Simulation summary

According to DFT (r2SCAN), a Zn atom (bonded to 4 O; 2.82 Å from the defect) at interstitial H (charge +1; as a hydroxyl; nearest metals Ga at 2.5 Å, Zn at 2.5 Å, Zn at 2.8 Å, Ga at 3.0 Å and Zn at 3.3 Å) in amorphous Ga-Zn-O with Ga:Zn = 1:2 (remark: such values missed their lab check; a learned potential made the glass; includes a lasting rearrangement of the glass) has a nuclear quadrupole coupling constant C_Q of ⁶⁷Zn of -12.2 MHz and an EFG asymmetry parameter η of 0.80.
At the LAK on r²SCAN geometries level, a Zn atom (bonded to 4 O; to 5 O without the defect; 2.86 Å from the defect) at interstitial H (charge +1; as a hydroxyl; nearest metals Ga at 2.5 Å, Zn at 2.6 Å, Zn at 2.9 Å, Zn at 2.9 Å and Zn at 3.0 Å) in amorphous Ga-Zn oxide (Ga:Zn = 1:5) (remark: such values missed their lab check; a learned potential made the glass; the sign means little, as η is near 1) shows a nuclear quadrupole coupling constant C_Q of ⁶⁷Zn of -29.4 MHz.